Crystal & Space group & Method & Remark & Result & lab value \\
\hline
Mg4NbS4O & Cm & r2SCAN & - & density ρ 3.497 g/cm^3; mean nearest-neighbour distance 2.340 Å; a 11.27 Å; unit-cell edge length b 4.951 Å; length of lattice vector c 7.971 Å; cell angle beta (conventional cell) 134.4 ° & - \\
LaPt2Si & R-3m & r2SCAN & - & density ρ 11.38 g/cm^3; mean nearest-neighbour distance 2.670 Å; a 4.196 Å; length of lattice vector c 16.00 Å; mean Si-site bond distance (CN = 6) 2.511 Å & - \\
ZrSnSe2Te2 & C2/m & PBEsol & - & density ρ 6.148 g/cm^3; mean nearest-neighbour distance 2.795 Å; a 14.12 Å; unit-cell edge length b 3.840 Å; length of lattice vector c 7.118 Å; cell angle beta (conventional cell) 119.3 ° & - \\
Ti3WCu2 & P4/mmm & r2SCAN & - & density ρ 8.442 g/cm^3; mean nearest-neighbour distance 2.668 Å; a 3.154 Å; length of lattice vector c 8.990 Å; mean Cu-site bond distance (CN = 14) 2.861 Å & - \\
BaGeF4 & Amm2 & PBEsol & - & density ρ 4.441 g/cm^3; mean nearest-neighbour distance 2.150 Å; a 5.561 Å; unit-cell edge length b 6.118 Å; length of lattice vector c 6.286 Å; mean Ba-site bond distance (CN = 8) 2.664 Å & - \\
Zr2Ti2PdPt3Si4 & Fmm2 & HSE06 & - & density ρ 8.468 g/cm^3; mean nearest-neighbour distance 2.559 Å; a 8.428 Å; unit-cell edge length b 8.438 Å; length of lattice vector c 11.94 Å; average distance between Pt and its 8 nearest neighbours 2.585 Å & - \\
NiCoS2 & P-4m2 & r2SCAN+rVV10 & not the ground state & density ρ 4.674 g/cm^3; mean nearest-neighbour distance 2.201 Å; a 3.627 Å; length of lattice vector c 4.908 Å; mean Ni-site bond distance (CN = 4) 2.201 Å & - \\
Sr2CaZn & P4mm & r2SCAN & - & density ρ 3.007 g/cm^3; mean nearest-neighbour distance 3.437 Å; a 3.934 Å; length of lattice vector c 10.01 Å; mean Zn-site bond distance (CN = 8) 3.305 Å & - \\
Cs2RbGaF6 & Fm-3m & r2SCAN & - & density ρ 4.632 g/cm^3; mean nearest-neighbour distance 2.251 Å; a 9.154 Å; mean Ga-site bond distance (CN = 6) 1.902 Å & a = 9.129 Å (cubic Fm-3m) \\
Sr6SbAs2Br3 & C2/m & r2SCAN & - & density ρ 4.152 g/cm^3; mean nearest-neighbour distance 3.146 Å; a 8.029 Å; unit-cell edge length b 13.91 Å; length of lattice vector c 7.890 Å; cell angle beta (conventional cell) 109.8 ° & - \\
Pb3Zn3TeSe5 & Cm & rVV10 & - & density ρ 6.061 g/cm^3; mean nearest-neighbour distance 2.648 Å; a 7.178 Å; unit-cell edge length b 12.43 Å; length of lattice vector c 8.561 Å; cell angle beta (conventional cell) 105.9 ° & - \\
InGa3PSbAs2 & Pmm2 & HSE06 & - & density ρ 5.201 g/cm^3; mean nearest-neighbour distance 2.457 Å; a 4.137 Å; unit-cell edge length b 8.258 Å; length of lattice vector c 5.856 Å; average distance between As and its 4 nearest neighbours 2.520 Å & - \\